Task: estimate the r²SCAN result for an In atom (bonded to 5 O; 2.45 Å from the defect) at an O vacancy holding one H (charge +1; as H on metal; the missing O was bonded to 3 In; nearest metals In at 2.0 Å, In at 2.1 Å, In at 2.5 Å, Ga at 3.2 Å and In at 3.5 Å) in amorphous In-Ga oxide (In:Ga = 1:1) (remark: not checked against measurements; a learned potential made the glass; without the cell's charged background, about 0.2 eV higher per unit of positive charge; with the core hole its sign may differ).
Answer: initial-state indium 1s core-electron binding energy minus its mean value in the film without defects 0.84 eV and initial-state ΔBE(In 1s) vs. the same atom without the defect 0.59 eV

Q: What does r²SCAN give for an In atom (with a share of the trapped electrons; neighbours O at 2.16, 2.23, 2.33 and 2.64 Å; nearest metal In at 3.03 Å; 3.27 Å from the defect) at an O vacancy holding one H (charge -1; as H on metal; the missing O was bonded to 2 In and 1 Ga; nearest metals Ga at 2.0 Å, In at 2.7 Å, In at 3.0 Å, In at 3.1 Å and In at 3.4 Å) in amorphous In-Ga-Zn oxide (In:Ga:Zn = 10:1:1) (remark: not checked against measurements; a learned potential made the glass; it may ionize in a larger cell; metals trap two of the electrons, and in HSE06 such forms are almost never as stable as charge +1; includes a lasting rearrangement of the glass; without the cell's charged background, about 0.2 eV higher per unit of positive charge; with the core hole its sign may differ)?
A: The initial-state indium 1s core-electron binding energy minus its mean value in the film without defects is 0.48 eV and the initial-state ΔBE(In 1s) vs. the same atom without the defect is 0.62 eV.

Task: estimate the r²SCAN result for an In atom (bonded to 6 O; 3.97 Å from the defect) at interstitial H (charge -1; as a hydroxyl; nearest metals Ga at 2.5 Å, Zn at 2.7 Å, In at 2.8 Å, Ga at 3.4 Å and Zn at 3.6 Å) in non-crystalline In–Ga–Zn oxide with [In]:[Ga]:[Zn] = 1:1:4 (remark: not checked against measurements; a learned potential made the glass; metals trap two of the electrons, and in HSE06 such forms are almost never as stable as charge +1; includes a lasting rearrangement of the glass; without the cell's charged background, about 0.2 eV higher per unit of positive charge; with the core hole its sign may differ).
Answer: initial-state indium 1s core-electron binding energy minus its mean value in the film without defects -0.39 eV and initial-state ΔBE(In 1s) vs. the same atom without the defect -0.29 eV

Q: What does r²SCAN give for an In atom (bonded to 5 O; 3.77 Å from the defect) at interstitial H (charge -1; as a hydroxyl; nearest metals Zn at 2.3 Å, In at 2.5 Å, In at 2.6 Å, In at 3.0 Å and Ga at 3.5 Å) in underdense amorphous InGaZnO₄ of density 5.53 g/cm³ (remark: not checked against measurements; a learned potential made the glass; metals trap two of the electrons, and in HSE06 such forms are almost never as stable as charge +1; includes a lasting rearrangement of the glass; without the cell's charged background, about 0.2 eV higher per unit of positive charge; with the core hole its sign may differ)?
A: The initial-state indium 1s core-electron binding energy minus its mean value in the film without defects is -0.02 eV and the initial-state ΔBE(In 1s) vs. the same atom without the defect is -0.42 eV.

Q: What does r²SCAN give for an In atom (bonded to 5 O and 1 H; to 6 O without the defect; 2.30 Å from the defect) at an O vacancy holding one H (charge +1; as H on metal; the missing O was bonded to 2 In, 1 Ga and 1 Zn; nearest metals Ga at 2.0 Å, In at 2.3 Å, In at 2.5 Å, Zn at 2.5 Å and In at 3.4 Å) in non-crystalline In–Ga–Zn oxide with [In]:[Ga]:[Zn] = 5:1:3 (remark: not checked against measurements; a learned potential made the glass; without the cell's charged background, about 0.2 eV higher per unit of positive charge; with the core hole its sign may differ)?
A: The initial-state indium 1s core-electron binding energy minus its mean value in the film without defects is 0.14 eV and the initial-state ΔBE(In 1s) vs. the same atom without the defect is 0.23 eV.

Task: estimate the r²SCAN result for an In atom (bonded to 4 O; 3.78 Å from the defect) at interstitial H (charge -1; as H on metal; nearest metals Ga at 1.8 Å, In at 1.8 Å, In at 2.9 Å, Ga at 3.0 Å and Ga at 3.3 Å) in a-In-Ga-O (cation ratio In:Ga = 2:1) (remark: not checked against measurements; a learned potential made the glass; usually not the lowest form at this charge; without the cell's charged background, about 0.2 eV higher per unit of positive charge; with the core hole its sign may differ).
Answer: initial-state indium 1s core-electron binding energy minus its mean value in the film without defects 0.33 eV and initial-state ΔBE(In 1s) vs. the same atom without the defect 0.25 eV

Task: estimate the r²SCAN result for an In atom (bonded to 5 O and 1 H; to 6 O without the defect; 2.12 Å from the defect) at an O vacancy holding one H (charge +1; as H on metal; the missing O was bonded to 3 In and 1 Ga; nearest metals Ga at 1.9 Å, In at 2.2 Å, In at 2.4 Å, In at 2.5 Å and Ga at 3.4 Å) in amorphous In-Ga-Zn oxide (In:Ga:Zn = 2:1:2) (remark: not checked against measurements; a learned potential made the glass; without the cell's charged background, about 0.2 eV higher per unit of positive charge; with the core hole its sign may differ).
Answer: initial-state indium 1s core-electron binding energy minus its mean value in the film without defects 0.75 eV and initial-state ΔBE(In 1s) vs. the same atom without the defect 0.40 eV

Q: What does r²SCAN give for an In atom (bonded to 5 O; to 6 O without the defect; 3.51 Å from the defect) at an O vacancy holding one H (charge +1; as H on metal; the missing O was bonded to 4 In; nearest metals In at 1.8 Å, In at 2.6 Å, In at 2.6 Å, In at 3.6 Å and In at 3.6 Å) in amorphous In2O3 (remark: not checked against measurements; a learned potential made the glass; includes a lasting rearrangement of the glass; without the cell's charged background, about 0.2 eV higher per unit of positive charge; with the core hole its sign may differ)?
A: The initial-state indium 1s core-electron binding energy minus its mean value in the film without defects is -0.08 eV and the initial-state ΔBE(In 1s) vs. the same atom without the defect is -0.23 eV.

Task: estimate the r²SCAN result for an In atom (bonded to 4 O and 1 H; to 5 O without the defect; 1.88 Å from the defect) at interstitial H (charge -1; as H on metal; nearest metals Zn at 1.7 Å, In at 1.9 Å, Zn at 2.7 Å, Ga at 2.9 Å and Zn at 3.4 Å) in non-crystalline In–Ga–Zn oxide with [In]:[Ga]:[Zn] = 1:1:2 (remark: not checked against measurements; a learned potential made the glass; usually not the lowest form at this charge; includes a lasting rearrangement of the glass; without the cell's charged background, about 0.2 eV higher per unit of positive charge; with the core hole its sign may differ).
Answer: initial-state indium 1s core-electron binding energy minus its mean value in the film without defects -0.07 eV and initial-state ΔBE(In 1s) vs. the same atom without the defect 0.15 eV

Q: What does r²SCAN give for an In atom (bonded to 5 O; 2.96 Å from the defect) at interstitial H (charge -1; as H on metal; nearest metals In at 1.9 Å, In at 2.1 Å, In at 3.0 Å, Zn at 3.3 Å and Ga at 3.6 Å) in non-crystalline In–Ga–Zn oxide with [In]:[Ga]:[Zn] = 4:2:3 (remark: not checked against measurements; a learned potential made the glass; usually not the lowest form at this charge; without the cell's charged background, about 0.2 eV higher per unit of positive charge; with the core hole its sign may differ)?
A: The initial-state indium 1s core-electron binding energy minus its mean value in the film without defects is 0.17 eV and the initial-state ΔBE(In 1s) vs. the same atom without the defect is 0.05 eV.

Task: estimate the r²SCAN result for an In atom (bonded to 5 O; 3.40 Å from the defect) at an O vacancy holding one H (charge +1; as H on metal; the missing O was bonded to 2 In, 1 Ga and 1 Zn; nearest metals Zn at 1.8 Å, In at 2.0 Å, In at 2.1 Å, Ga at 2.8 Å and Ga at 3.5 Å) in non-crystalline In–Ga–Zn oxide with [In]:[Ga]:[Zn] = 3:1:2 (remark: not checked against measurements; a learned potential made the glass; without the cell's charged background, about 0.2 eV higher per unit of positive charge; with the core hole its sign may differ).
Answer: initial-state indium 1s core-electron binding energy minus its mean value in the film without defects 0.25 eV and initial-state ΔBE(In 1s) vs. the same atom without the defect 0.01 eV

Q: What does r²SCAN give for an In atom (with a share of the trapped electrons; neighbours O at 2.10, 2.25, 2.28 and 2.29 Å; nearest metal In at 2.78 Å; 4.9 Å from the defect) at interstitial H (charge -1; as a hydroxyl; nearest metals Zn at 2.5 Å, Ga at 2.5 Å, Zn at 2.5 Å, In at 2.6 Å and In at 2.8 Å) in amorphous In-Ga-Zn oxide (In:Ga:Zn = 3:1:1) (remark: not checked against measurements; a learned potential made the glass; it may ionize in a larger cell; metals trap two of the electrons, and in HSE06 such forms are almost never as stable as charge +1; includes a lasting rearrangement of the glass; without the cell's charged background, about 0.2 eV higher per unit of positive charge; with the core hole its sign may differ)?
A: The initial-state indium 1s core-electron binding energy minus its mean value in the film without defects is 0.36 eV and the initial-state ΔBE(In 1s) vs. the same atom without the defect is 0.61 eV.

Q: What does r²SCAN give for an In atom (bonded to 5 O; 2.05 Å from the defect) at an O vacancy (charge 0; the missing O was bonded to 4 In; nearest metals In at 1.9 Å, In at 2.1 Å, In at 2.3 Å, In at 3.0 Å and Ga at 3.2 Å) in a-In-Ga-O (cation ratio In:Ga = 3:1) (remark: not checked against measurements; a learned potential made the glass; it may ionize in a larger cell; with the core hole its sign may differ)?
A: The initial-state indium 1s core-electron binding energy minus its mean value in the film without defects is -0.05 eV and the initial-state ΔBE(In 1s) vs. the same atom without the defect is -0.29 eV.

Task: estimate the r²SCAN result for an In atom (bonded to 6 O; to 5 O without the defect; 2.55 Å from the defect) at interstitial H (charge -1; as a hydroxyl; nearest metals Zn at 2.2 Å, Zn at 2.4 Å, In at 2.6 Å, In at 2.6 Å and In at 2.7 Å) in amorphous In-Zn oxide (In:Zn = 1:1) (remark: not checked against measurements; a learned potential made the glass; metals trap two of the electrons, and in HSE06 such forms are almost never as stable as charge +1; includes a lasting rearrangement of the glass; without the cell's charged background, about 0.2 eV higher per unit of positive charge; with the core hole its sign may differ).
Answer: initial-state indium 1s core-electron binding energy minus its mean value in the film without defects -0.67 eV and initial-state ΔBE(In 1s) vs. the same atom without the defect -0.43 eV

Task: estimate the r²SCAN result for an In atom (bonded to 6 O; 2.54 Å from the defect) (the lower in shift of 2 such) at interstitial H (charge +1; as a hydroxyl; nearest metals Zn at 2.2 Å, In at 2.5 Å, In at 2.5 Å, Zn at 2.7 Å and In at 2.8 Å) in a-In-Zn-O (cation ratio In:Zn = 5:1) (remark: not checked against measurements; a learned potential made the glass; without the cell's charged background, about 0.2 eV higher per unit of positive charge; with the core hole its sign may differ).
Answer: initial-state indium 1s core-electron binding energy minus its mean value in the film without defects -0.48 eV and initial-state ΔBE(In 1s) vs. the same atom without the defect 0.13 eV

Task: estimate the r²SCAN result for an In atom (bonded to 5 O; to 6 O without the defect; 2.46 Å from the defect) at an O vacancy (charge +2; the missing O was bonded to 3 In and 1 Zn; nearest metals In at 2.4 Å, In at 2.5 Å, Zn at 2.7 Å, In at 2.9 Å and Zn at 3.1 Å) in amorphous In-Ga-Zn oxide (In:Ga:Zn = 5:1:6) (remark: not checked against measurements; a learned potential made the glass; without the cell's charged background, about 0.2 eV higher per unit of positive charge; with the core hole its sign may differ).
Answer: initial-state indium 1s core-electron binding energy minus its mean value in the film without defects 0.83 eV and initial-state ΔBE(In 1s) vs. the same atom without the defect 0.48 eV